Relaxed structures from a DFT study of interstitial H in amorphous In-Si-Zn oxide (In:Si:Zn = 3:1:2)

They can include metastable forms and reference structures, such as a clean host or a free molecule. Learned potentials proposed many of the starting structures, and made any amorphous part.

A periodic cell (HIn30O85Si10Zn20, charge +1), relaxed in r2SCAN:
146
Lattice="12.1885 0 0 0 12.1885 0 0 0 12.1885" pbc="T T T"
O 2.458 11.187 0.025
O 12.135 1.361 0.094
O 6.434 5.805 0.108
Si 3.332 0.327 0.275
In 3.259 9.195 0.252
O 5.495 3.22 0.424
O 3.812 6.872 0.474
O 7.162 11.114 1.142
O 2.432 3.764 1.201
In 1.998 5.98 1.188
O 10.434 6.852 1.208
O 1.526 8.179 1.225
O 11.356 3.414 1.264
Zn 9.259 11.126 1.274
Zn 1.042 2.35 1.373
In 11.63 8.745 1.431
O 11.85 10.971 1.489
O 6.891 7.982 1.588
O 3.459 0.853 1.833
In 5.332 6.558 1.887
In 9.812 4.586 1.983
Zn 6.78 0.523 2.228
In 4.225 2.921 2.18
Zn 8.718 7.62 2.191
O 4.013 9.806 2.218
O 9.639 9.374 2.302
In 6.101 9.783 2.376
O 8.844 0.469 2.466
O 0.819 0.972 2.741
Si 0.36 11.602 2.817
O 5.938 2.026 2.981
O 8.578 3.098 2.978
O 5.194 4.822 3.011
O 8.483 5.864 3.011
O 1.69 6.002 3.239
In 2.23 8.579 3.191
O 1.668 10.688 3.164
O 3.952 7.246 3.338
In 3.596 11.572 3.435
Si 9.112 1.628 3.53
O 12.037 8.182 3.551
O 5.761 11.527 3.659
In 6.794 3.766 3.825
O 10.655 1.998 3.869
O 10.976 4.773 3.924
Zn 1.75 1.955 4.126
O 3.272 3.229 4.056
O 11.485 11.359 4.053
In 10.476 9.461 4.249
O 6.365 8.866 4.324
In 3.4 5.314 4.536
Si 11.13 3.304 4.704
In 0.286 6.376 4.739
O 2.897 0.647 4.928
O 8.321 1.254 4.927
Zn 4.69 8.13 4.923
O 8.821 8.109 4.93
In 9.194 5.986 4.958
O 3.119 9.374 5.009
O 0.475 3.031 5.087
Si 7.51 8.942 5.471
In 6.655 12.173 5.465
Zn 4.279 2.128 5.612
O 7.49 5.037 5.592
O 6.088 2.991 5.703
O 8.016 10.475 5.75
Zn 12.04 11.527 5.905
O 10.136 3.475 5.974
O 1.725 5.436 5.989
O 4.395 6.577 5.962
O 10.836 6.382 6.206
O 1.053 8.092 6.156
O 10.901 9.738 6.238
Si 2.186 9.258 6.359
O 4.876 0.331 6.529
Si 6.874 3.996 6.745
O 1.462 10.711 6.65
Zn 2.839 0.058 6.833
O 3.511 3.433 6.83
O 10.766 0.395 6.905
In 9.128 1.774 6.93
In 1.48 3.449 6.915
O 6.824 8.375 6.851
Zn 9.676 10.9 7.105
Zn 10.559 4.743 7.436
O 7.406 0.466 7.477
Zn 2.261 6.692 7.473
In 11.376 8.061 7.494
O 1.44 1.393 7.575
O 7.954 3.274 7.647
O 3.126 8.777 7.588
In 5.416 6.829 7.737
O 5.936 4.804 7.789
H 7.86 11.987 8.042
O 12.026 3.708 8.114
Zn 5.465 0.249 8.379
Zn 11.731 1.466 8.461
O 9.442 8.316 8.535
O 0.602 6.672 8.63
In 4.182 3.96 8.703
O 3.675 6.154 8.744
In 7.378 9.401 8.684
Zn 0.999 10.873 8.788
O 8.942 10.968 8.844
O 2.895 11.537 8.82
O 9.815 1.865 9
O 9.55 5.177 8.969
O 12.003 9.393 9.014
O 5.615 10.553 9.11
Zn 8.569 6.714 9.22
Zn 3.751 9.797 9.175
O 4.604 1.841 9.269
O 6.68 7.375 9.373
In 2.294 1.262 9.579
O 2.214 3.472 9.598
In 0.395 4.832 9.842
O 0.325 0.167 9.851
In 9.136 3.59 10.202
In 9.204 0.419 10.349
In 9.99 9.464 10.332
In 0.705 7.917 10.382
O 7.161 0.455 10.486
O 2.732 8.553 10.473
O 7.015 3.666 10.63
Zn 3.502 6.577 10.658
O 11.381 3.425 10.757
O 4.555 4.648 10.754
O 7.832 9.55 10.788
O 11.426 6.355 10.949
In 5.774 1.836 10.986
O 8.992 7.339 11.187
O 1.779 5.699 11.294
In 6.304 10.903 11.31
Zn 2.795 3.732 11.46
In 6.868 7.797 11.545
O 2.762 1.609 11.617
Si 5.953 4.445 11.595
O 11.652 9.091 11.592
O 10.036 11.237 11.627
O 9.519 2.058 11.789
Si 10.099 6.344 11.849
O 5.262 9.169 11.809
Zn 12.089 11.665 11.757
O 4.88 0.156 11.952
Si 11.063 2.546 12.076
O 9.373 4.903 12.078

A periodic cell (HIn30O85Si10Zn20, charge +1), relaxed in HSE06:
146
Lattice="12.1885 0 0 0 12.1885 0 0 0 12.1885" pbc="T T T"
O 2.525 11.169 0.021
O 12.131 1.387 0.085
O 6.419 5.811 0.097
Si 3.363 0.324 0.267
In 3.273 9.181 0.251
O 5.474 3.227 0.403
O 3.806 6.872 0.481
O 2.442 3.756 1.204
In 2.008 5.978 1.194
O 10.449 6.872 1.201
O 1.534 8.182 1.234
O 7.159 11.091 1.158
O 11.348 3.418 1.272
Zn 9.242 11.126 1.282
Zn 1.034 2.353 1.376
In 11.643 8.749 1.423
O 11.889 10.967 1.475
O 6.878 7.981 1.593
O 3.47 0.859 1.821
In 5.323 6.563 1.88
In 9.821 4.589 1.998
Zn 6.78 0.522 2.234
In 4.226 2.933 2.175
Zn 8.724 7.63 2.171
O 4.028 9.803 2.224
O 9.664 9.38 2.304
In 6.103 9.779 2.395
O 8.835 0.491 2.465
O 0.827 0.97 2.745
Si 0.38 11.598 2.809
O 5.937 2.045 2.95
O 8.578 3.114 3.001
O 5.209 4.832 2.992
O 8.529 5.883 3.014
O 1.681 5.979 3.232
In 2.244 8.596 3.18
O 1.694 10.699 3.158
O 3.939 7.239 3.332
In 3.608 11.594 3.407
Si 9.101 1.638 3.541
O 12.05 8.175 3.547
O 5.761 11.534 3.663
In 6.783 3.766 3.814
O 10.644 1.997 3.885
O 10.98 4.762 3.947
O 3.28 3.252 4.049
O 11.505 11.335 4.036
Zn 1.763 1.962 4.13
In 10.498 9.441 4.242
O 6.358 8.873 4.337
In 3.391 5.327 4.525
Si 11.129 3.296 4.722
In 0.29 6.372 4.735
O 2.921 0.651 4.913
O 8.309 1.25 4.93
Zn 4.679 8.122 4.922
O 8.813 8.12 4.93
In 9.191 6.002 4.962
O 3.09 9.339 5.014
O 0.473 3.015 5.098
Si 7.505 8.943 5.48
In 6.654 12.162 5.472
Zn 4.279 2.138 5.611
O 7.509 5.027 5.584
O 6.072 3.016 5.674
O 7.997 10.475 5.759
O 4.423 6.557 5.949
Zn 12.012 11.517 5.898
O 10.155 3.455 6.002
O 1.73 5.441 5.98
O 10.832 6.392 6.198
O 1.024 8.091 6.17
O 10.879 9.732 6.228
Si 2.16 9.251 6.361
O 4.888 0.335 6.525
O 1.451 10.711 6.638
Si 6.871 3.993 6.725
Zn 2.832 0.059 6.819
O 10.744 0.381 6.913
In 9.124 1.768 6.935
In 1.472 3.449 6.916
O 3.49 3.405 6.853
O 6.828 8.376 6.859
Zn 9.648 10.89 7.101
Zn 10.569 4.752 7.445
O 7.418 0.447 7.48
Zn 2.247 6.694 7.483
In 11.37 8.07 7.494
O 1.429 1.397 7.583
O 7.926 3.243 7.622
O 3.099 8.779 7.589
In 5.424 6.803 7.731
O 5.934 4.79 7.775
H 7.861 11.97 8.048
O 12.051 3.746 8.127
Zn 5.463 0.247 8.376
Zn 11.725 1.453 8.462
O 9.452 8.32 8.549
O 0.597 6.681 8.645
In 4.182 3.951 8.7
O 3.681 6.148 8.73
In 7.361 9.393 8.698
Zn 0.995 10.886 8.776
O 2.894 11.546 8.808
O 8.928 10.955 8.853
O 9.812 1.868 9.006
O 9.507 5.157 8.953
O 12 9.4 9.006
O 5.617 10.551 9.12
Zn 8.58 6.722 9.235
Zn 3.741 9.801 9.169
O 4.622 1.844 9.278
O 6.673 7.378 9.366
In 2.297 1.263 9.573
O 2.224 3.462 9.607
O 0.333 0.172 9.853
In 0.413 4.838 9.86
In 9.148 3.601 10.218
In 9.193 0.428 10.343
In 9.974 9.474 10.331
In 0.682 7.94 10.368
O 7.169 0.447 10.516
O 2.709 8.543 10.484
O 7.027 3.665 10.646
Zn 3.477 6.568 10.649
O 4.565 4.654 10.733
O 11.376 3.45 10.765
O 7.826 9.538 10.793
O 11.425 6.359 10.944
In 5.792 1.841 10.981
O 8.98 7.325 11.197
O 1.782 5.668 11.318
In 6.307 10.898 11.322
Zn 2.816 3.719 11.463
In 6.861 7.792 11.542
O 2.776 1.586 11.602
Si 5.95 4.448 11.586
O 11.618 9.076 11.585
O 10.021 11.25 11.621
O 9.522 2.069 11.78
O 5.263 9.163 11.791
Zn 12.053 11.699 11.753
Si 10.107 6.351 11.855
O 4.917 0.174 11.967
Si 11.057 2.567 12.078
O 9.39 4.911 12.102

A periodic cell (HIn30O85Si10Zn20, charge -1), relaxed in r2SCAN:
146
Lattice="12.1885 0 0 0 12.1885 0 0 0 12.1885" pbc="T T T"
In 3.198 9.376 0.114
Si 3.281 0.424 0.215
O 0.053 1.419 0.235
O 5.446 3.272 0.353
O 3.873 6.77 0.356
O 2.381 3.878 1.128
O 7.105 11.094 1.145
In 2.11 6.062 1.227
O 10.413 6.819 1.197
O 1.597 8.262 1.206
O 11.391 3.462 1.311
Zn 9.177 11.095 1.3
O 7.012 7.984 1.405
Zn 1.055 2.425 1.568
In 11.644 8.761 1.557
O 11.972 10.952 1.628
In 5.473 6.502 1.682
O 3.339 1.01 1.751
O 3.947 10.257 1.918
In 9.859 4.65 1.996
In 4.192 3.027 2.132
Zn 8.725 7.645 2.23
Zn 6.728 0.484 2.252
O 9.651 9.398 2.338
In 5.938 9.65 2.265
O 8.803 0.451 2.511
O 8.551 3.125 2.791
O 4.505 7.917 2.792
O 0.83 0.976 2.886
O 5.885 2.057 2.9
O 5.179 4.889 2.932
O 8.501 5.864 3.047
Si 0.428 11.587 2.978
In 2.502 8.68 3.077
O 2.077 6.423 3.341
O 1.775 10.727 3.339
In 3.646 11.773 3.373
Si 9.032 1.696 3.486
O 11.908 8.182 3.633
In 6.82 3.827 3.693
O 5.756 11.476 3.658
O 3.03 3.299 3.849
O 10.559 2.064 3.891
O 11.062 4.785 3.935
O 6.597 8.777 4.16
O 11.594 11.341 4.234
Zn 1.719 1.928 4.312
In 10.378 9.567 4.344
Zn 4.966 7.898 4.653
O 8.105 1.492 4.827
Si 11.079 3.325 4.768
In 0.453 6.526 4.755
In 3.55 4.954 4.927
O 3.405 9.12 4.91
O 3.081 0.762 4.976
In 9.332 5.913 4.992
O 8.942 7.982 5.016
O 0.381 2.959 5.221
O 8.326 10.441 5.257
O 5.662 3.507 5.446
Si 7.666 8.945 5.352
In 6.779 12.031 5.404
O 7.582 5.007 5.568
Zn 4.406 2.033 5.771
O 4.584 6.497 5.793
O 10.021 3.625 5.973
O 1.684 5.356 6.014
Zn 0.01 11.329 6.113
O 10.978 6.404 6.25
O 1.35 8.046 6.317
Si 2.574 9.16 6.311
O 10.858 9.774 6.352
O 1.905 10.615 6.431
O 5.048 0.365 6.617
Si 6.672 4.136 6.619
O 3.481 3.526 6.735
O 10.637 0.691 6.759
O 6.891 8.669 6.767
In 8.934 1.843 6.94
Zn 2.996 12.176 6.911
In 1.427 3.413 7.013
Zn 9.642 11.2 7.121
O 7.711 12.176 7.269
O 7.316 2.935 7.43
O 1.592 1.396 7.543
Zn 10.611 4.822 7.491
Zn 2.085 6.585 7.535
O 3.667 8.795 7.491
In 11.341 8.116 7.555
O 5.924 5.043 7.737
In 5.269 7.122 7.685
H 12.101 11.532 7.724
O 11.947 3.639 8.175
Zn 5.991 0.312 8.347
Zn 11.613 1.373 8.394
In 4.235 4.021 8.632
O 9.427 8.288 8.555
In 7.537 9.592 8.629
O 3.601 6.19 8.668
O 0.496 6.603 8.66
O 9.273 5.051 8.822
Zn 0.873 10.928 8.888
O 2.789 11.485 8.905
O 9.644 1.938 9.023
O 9.321 10.928 9.009
O 4.63 1.909 9.147
Zn 8.492 6.705 9.133
Zn 3.848 9.893 9.14
O 5.707 10.622 9.142
O 12.061 9.287 9.159
O 6.645 7.529 9.27
In 2.28 1.281 9.54
O 2.215 3.565 9.527
O 0.289 0.353 9.949
In 0.383 4.795 9.88
In 9.151 3.59 10.296
In 9.233 0.396 10.372
O 7.135 0.499 10.385
O 2.73 8.59 10.406
In 10.062 9.461 10.401
In 0.698 7.815 10.48
O 6.998 3.613 10.568
Zn 3.492 6.626 10.598
O 4.554 4.681 10.657
O 11.387 3.407 10.817
O 7.875 9.627 10.783
In 5.676 1.836 10.923
O 11.317 6.28 10.885
O 8.956 7.322 11.136
O 1.703 5.86 11.283
In 6.308 10.935 11.303
Zn 2.803 3.79 11.407
In 6.878 7.866 11.427
O 2.877 1.734 11.505
Si 5.952 4.444 11.489
O 11.627 8.963 11.713
O 10.103 11.271 11.748
Si 10.037 6.34 11.837
O 5.234 9.199 11.793
O 4.835 0.16 11.943
O 9.588 2.01 11.867
Zn 12.155 11.747 11.89
O 9.325 4.891 12.086
O 6.507 5.803 12.118
O 2.302 11.363 12.087
Si 11.114 2.538 12.152

A periodic cell (HIn30O85Si10Zn20, charge -1), relaxed in HSE06:
146
Lattice="12.1885 0 0 0 12.1885 0 0 0 12.1885" pbc="T T T"
In 3.204 9.388 0.108
Si 3.316 0.426 0.218
O 0.045 1.441 0.217
O 5.425 3.275 0.336
O 3.871 6.744 0.367
O 2.386 3.881 1.133
In 2.106 6.069 1.222
O 10.423 6.826 1.181
O 1.61 8.287 1.199
O 7.096 11.071 1.161
O 11.381 3.466 1.31
Zn 9.162 11.096 1.303
O 7.001 7.984 1.403
Zn 1.042 2.428 1.555
In 11.655 8.764 1.554
O 11.996 10.948 1.611
In 5.473 6.495 1.676
O 3.361 1.012 1.751
O 3.968 10.238 1.931
In 9.864 4.66 1.999
In 4.197 3.041 2.135
Zn 8.738 7.654 2.196
Zn 6.727 0.48 2.262
O 9.663 9.408 2.336
In 5.949 9.643 2.291
O 8.794 0.478 2.497
O 8.553 3.145 2.812
O 4.531 7.902 2.801
O 0.839 0.965 2.876
O 5.881 2.067 2.889
O 5.216 4.881 2.909
O 8.545 5.892 3.045
Si 0.446 11.574 2.966
In 2.543 8.676 3.054
O 2.04 6.46 3.307
O 1.793 10.719 3.325
In 3.65 11.776 3.363
Si 9.026 1.708 3.487
O 11.863 8.156 3.623
In 6.811 3.804 3.701
O 5.752 11.487 3.671
O 10.551 2.064 3.897
O 3.051 3.317 3.858
O 11.057 4.777 3.946
O 6.598 8.803 4.186
O 11.612 11.305 4.215
Zn 1.724 1.939 4.292
In 10.379 9.546 4.341
Zn 4.978 7.893 4.665
O 8.093 1.492 4.817
Si 11.074 3.322 4.775
In 0.461 6.54 4.752
O 3.407 9.096 4.904
O 3.073 0.76 4.962
In 3.57 4.926 4.988
In 9.332 5.927 4.984
O 8.934 7.991 5.032
O 0.378 2.951 5.219
O 8.329 10.451 5.286
Si 7.669 8.958 5.375
In 6.777 12.036 5.41
O 5.651 3.518 5.451
O 7.59 4.998 5.554
Zn 4.399 2.028 5.768
O 4.602 6.484 5.799
O 10.029 3.613 5.987
O 1.689 5.355 5.999
Zn 0.033 11.262 6.091
O 10.973 6.413 6.244
O 1.361 8.038 6.308
Si 2.587 9.141 6.304
O 10.859 9.751 6.345
O 1.926 10.595 6.424
O 5.036 0.362 6.601
Si 6.675 4.144 6.612
O 10.607 0.684 6.758
O 3.465 3.514 6.754
O 6.898 8.678 6.785
In 8.926 1.841 6.946
Zn 2.979 12.179 6.908
In 1.412 3.412 7.006
Zn 9.633 11.194 7.11
O 7.691 0.019 7.265
O 7.327 2.949 7.415
Zn 10.6 4.822 7.492
Zn 2.071 6.582 7.537
O 3.674 8.782 7.488
O 1.58 1.412 7.569
In 11.319 8.108 7.569
O 5.915 5.033 7.733
In 5.258 7.1 7.7
H 12.117 11.559 7.694
O 11.971 3.689 8.18
Zn 5.97 0.31 8.336
Zn 11.615 1.333 8.37
In 4.229 4.008 8.641
O 9.425 8.286 8.574
In 7.52 9.576 8.649
O 3.594 6.177 8.665
O 0.494 6.621 8.669
O 9.261 5.046 8.826
Zn 0.866 10.923 8.883
O 2.782 11.495 8.9
O 9.649 1.937 9.028
O 9.289 10.919 9.002
Zn 3.846 9.903 9.129
O 4.659 1.916 9.157
Zn 8.492 6.704 9.156
O 12.043 9.288 9.16
O 5.712 10.631 9.151
O 6.63 7.528 9.272
In 2.255 1.274 9.558
O 2.221 3.56 9.554
In 0.395 4.809 9.89
O 0.284 0.338 9.953
In 9.161 3.594 10.294
In 9.226 0.398 10.357
O 7.151 0.488 10.427
O 2.711 8.59 10.416
In 10.05 9.468 10.394
In 0.681 7.826 10.482
O 7.01 3.613 10.586
O 4.564 4.686 10.644
Zn 3.468 6.628 10.602
O 11.387 3.433 10.819
O 7.867 9.615 10.788
In 5.708 1.841 10.92
O 11.301 6.287 10.864
O 8.934 7.306 11.145
O 1.68 5.885 11.296
In 6.312 10.931 11.316
Zn 2.838 3.768 11.42
In 6.867 7.867 11.431
O 2.883 1.717 11.502
Si 5.95 4.446 11.486
O 11.594 8.948 11.711
O 10.082 11.278 11.735
O 9.591 2.02 11.849
Si 10.037 6.341 11.832
O 5.224 9.198 11.76
Zn 12.107 11.772 11.89
O 4.872 0.184 11.957
Si 11.106 2.559 12.144
O 9.337 4.89 12.094
O 6.497 5.807 12.111
O 2.36 11.359 12.086

A periodic cell (HIn30O85Si10Zn20, charge -1), relaxed in r2SCAN:
146
Lattice="12.1885 0 0 0 12.1885 0 0 0 12.1885" pbc="T T T"
O 12.14 1.402 0.15
O 6.395 5.845 0.088
O 2.487 11.199 0.058
In 3.209 9.191 0.249
Si 3.361 0.337 0.297
O 5.403 3.261 0.358
O 3.775 6.947 0.457
O 2.445 3.764 1.149
O 10.265 6.79 1.15
O 7.115 11.19 1.087
In 1.989 6.017 1.213
Zn 9.205 11.15 1.249
O 11.323 3.451 1.254
Zn 1 2.431 1.448
O 1.454 8.201 1.353
O 6.844 8.024 1.512
O 11.9 10.944 1.532
In 11.513 8.703 1.557
O 3.492 0.855 1.855
In 5.304 6.599 1.868
In 9.792 4.645 1.97
Zn 6.757 0.587 2.184
In 4.226 2.952 2.184
Zn 8.659 7.62 2.212
O 4.034 9.813 2.212
O 9.479 9.449 2.268
In 6.134 9.827 2.35
O 8.817 0.48 2.464
O 0.798 0.996 2.784
O 8.567 3.126 2.849
O 5.972 2.102 2.933
O 5.188 4.842 2.936
Si 0.368 11.61 2.863
O 8.39 5.841 3.033
O 1.563 5.567 3.142
In 2.361 8.727 3.225
O 1.729 10.783 3.222
O 3.859 7.17 3.302
Si 9.069 1.686 3.477
In 3.648 11.618 3.505
O 11.26 7.889 3.553
O 5.778 11.551 3.634
In 6.844 3.887 3.771
O 10.61 2.005 3.864
O 3.255 3.21 4.042
O 10.91 4.733 3.956
O 11.525 11.296 4.106
Zn 1.772 1.919 4.183
O 6.314 8.748 4.198
In 10.189 9.578 4.314
H 1.341 7.961 4.413
In 3.321 5.287 4.516
In 0.254 6.392 4.553
Si 11.095 3.271 4.748
O 8.233 1.429 4.859
In 9.281 6.016 4.946
Zn 4.647 8.098 4.88
O 2.999 0.687 5.023
O 8.73 8.016 4.976
O 0.441 2.974 5.105
O 3.307 9.544 5.112
O 8.132 10.435 5.164
Si 7.457 8.955 5.338
In 6.75 12.157 5.405
O 5.904 3.308 5.568
Zn 4.313 2.185 5.651
O 7.657 4.999 5.662
O 1.621 5.447 5.924
O 4.38 6.552 5.906
O 10.139 3.446 6.045
Zn 12.089 11.423 6
O 10.914 6.412 6.229
O 10.806 9.824 6.311
Si 2.467 9.361 6.531
O 5.062 0.473 6.628
O 1.302 8.226 6.619
Si 6.792 4.07 6.728
O 3.475 3.535 6.812
O 6.767 8.678 6.785
O 1.623 10.776 6.76
O 10.855 0.473 6.891
In 9.067 1.774 6.929
In 1.452 3.46 6.899
Zn 3.013 0.104 6.965
O 7.788 0.027 7.228
Zn 9.572 11.126 7.155
Zn 10.63 4.824 7.45
Zn 2.083 6.601 7.468
In 11.389 8.134 7.509
O 1.529 1.431 7.609
O 7.561 2.986 7.607
O 3.631 8.961 7.608
In 5.243 7.054 7.714
O 5.947 4.991 7.774
O 12.022 3.686 8.138
Zn 6.034 0.312 8.334
Zn 11.736 1.484 8.442
O 9.429 8.272 8.534
In 4.2 4.053 8.667
O 3.552 6.199 8.697
O 0.486 6.602 8.674
In 7.491 9.5 8.657
O 9.309 5.064 8.794
Zn 1.035 10.86 8.908
O 9.768 1.901 8.977
O 9.22 10.883 9.016
O 2.906 11.548 8.963
Zn 8.478 6.687 9.118
O 12.026 9.375 9.124
O 5.75 10.644 9.13
O 4.581 1.963 9.228
O 6.615 7.5 9.283
Zn 3.893 9.899 9.31
In 2.332 1.308 9.588
O 2.208 3.538 9.665
O 0.313 0.211 9.877
In 0.391 4.798 9.888
In 9.093 3.575 10.196
In 9.222 0.394 10.301
O 7.132 0.536 10.286
In 10.021 9.441 10.378
In 0.644 7.828 10.455
O 2.661 8.59 10.472
O 6.962 3.704 10.608
Zn 3.427 6.633 10.625
O 4.521 4.772 10.724
O 11.34 3.4 10.752
O 7.85 9.576 10.834
In 5.727 1.878 10.925
O 11.263 6.267 10.88
O 8.842 7.243 11.1
O 1.662 5.889 11.312
In 6.317 10.954 11.255
Zn 2.868 3.69 11.473
In 6.791 7.839 11.469
O 2.785 1.602 11.628
Si 5.908 4.496 11.565
O 11.548 8.928 11.702
O 5.181 9.233 11.668
O 10.062 11.278 11.681
O 9.505 2.014 11.786
Si 9.952 6.286 11.789
Zn 12.059 11.73 11.811
O 4.912 0.2 11.952
O 9.271 4.826 12.044
Si 11.031 2.546 12.088

A periodic cell (HIn30O85Si10Zn20, charge -1), relaxed in HSE06:
146
Lattice="12.1885 0 0 0 12.1885 0 0 0 12.1885" pbc="T T T"
O 12.122 1.424 0.14
O 6.38 5.842 0.087
O 2.557 11.177 0.064
Si 3.395 0.329 0.298
O 5.349 3.264 0.324
In 3.223 9.175 0.256
O 3.769 6.939 0.472
O 2.442 3.762 1.149
O 10.276 6.793 1.147
O 7.107 11.164 1.1
In 1.985 6.022 1.202
O 11.305 3.456 1.254
Zn 9.19 11.147 1.252
Zn 0.985 2.433 1.44
O 1.461 8.208 1.359
O 6.835 8.014 1.53
In 11.525 8.711 1.547
O 11.925 10.947 1.518
O 3.519 0.852 1.853
In 5.296 6.598 1.868
In 9.791 4.652 1.977
Zn 6.752 0.581 2.189
In 4.223 2.963 2.186
Zn 8.667 7.627 2.207
O 4.039 9.8 2.229
O 9.502 9.453 2.271
O 8.808 0.509 2.445
In 6.125 9.817 2.363
O 0.815 0.99 2.782
O 5.972 2.12 2.9
O 8.566 3.146 2.873
O 5.207 4.844 2.919
Si 0.384 11.605 2.855
O 8.427 5.854 3.04
O 1.562 5.59 3.126
In 2.36 8.719 3.228
O 1.74 10.779 3.219
O 3.868 7.169 3.312
Si 9.064 1.698 3.475
O 11.304 7.915 3.542
In 3.649 11.619 3.493
O 5.775 11.556 3.638
In 6.83 3.875 3.769
O 10.604 2.011 3.862
O 3.258 3.239 4.037
O 10.915 4.733 3.967
O 11.536 11.282 4.089
Zn 1.787 1.926 4.182
O 6.314 8.768 4.218
In 10.207 9.563 4.309
H 1.381 7.936 4.437
In 3.305 5.312 4.505
In 0.249 6.39 4.541
Si 11.095 3.271 4.749
O 8.233 1.42 4.851
Zn 4.645 8.108 4.893
O 3.021 0.693 5.013
In 9.271 6.016 4.955
O 8.733 8.02 4.956
O 0.439 2.964 5.105
O 3.292 9.542 5.116
O 8.137 10.437 5.175
Si 7.469 8.959 5.343
In 6.756 12.154 5.401
O 5.908 3.298 5.562
Zn 4.312 2.191 5.663
O 7.653 4.992 5.655
O 1.617 5.451 5.91
O 4.391 6.549 5.905
O 10.149 3.437 6.049
Zn 12.072 11.417 5.988
O 10.903 6.422 6.222
O 10.798 9.813 6.305
Si 2.45 9.366 6.529
O 5.079 0.462 6.632
O 1.283 8.238 6.618
Si 6.793 4.06 6.719
O 3.453 3.519 6.83
O 6.798 8.667 6.793
O 1.613 10.782 6.757
O 10.846 0.467 6.896
In 9.072 1.775 6.926
In 1.439 3.462 6.891
Zn 3.009 0.107 6.962
O 7.801 0.039 7.21
Zn 9.562 11.121 7.153
Zn 10.63 4.827 7.454
Zn 2.07 6.613 7.461
In 11.39 8.14 7.515
O 1.526 1.446 7.623
O 7.571 2.984 7.589
O 3.607 8.964 7.604
In 5.251 7.012 7.714
O 5.936 4.963 7.767
O 12.04 3.716 8.142
Zn 6.069 0.252 8.319
Zn 11.736 1.479 8.443
O 9.443 8.269 8.557
In 4.176 4.055 8.669
O 3.549 6.197 8.683
O 0.484 6.614 8.682
In 7.486 9.461 8.677
O 9.296 5.051 8.792
Zn 1.033 10.873 8.903
O 9.762 1.898 8.979
O 9.19 10.872 9.015
O 2.907 11.562 8.956
Zn 8.496 6.684 9.144
O 12.024 9.38 9.126
O 5.759 10.615 9.144
O 4.547 2 9.259
O 6.609 7.484 9.283
Zn 3.879 9.903 9.295
In 2.335 1.315 9.591
O 2.197 3.545 9.699
O 0.319 0.218 9.88
In 0.399 4.809 9.9
In 9.1 3.582 10.2
In 9.204 0.395 10.285
O 7.123 0.519 10.278
In 10.019 9.454 10.371
In 0.634 7.836 10.455
O 2.655 8.588 10.487
O 6.965 3.696 10.63
Zn 3.405 6.631 10.619
O 4.526 4.796 10.704
O 11.332 3.421 10.753
O 7.848 9.559 10.84
In 5.739 1.88 10.903
O 11.245 6.271 10.865
O 8.822 7.221 11.118
O 1.634 5.928 11.319
In 6.318 10.939 11.264
Zn 2.919 3.645 11.486
In 6.79 7.83 11.481
O 2.783 1.573 11.631
Si 5.895 4.499 11.557
O 11.523 8.913 11.696
O 5.195 9.22 11.688
O 10.041 11.29 11.669
O 9.499 2.024 11.765
Si 9.953 6.284 11.794
Zn 12.023 11.76 11.805
O 4.946 0.218 11.953
Si 11.015 2.566 12.082
O 9.28 4.824 12.057
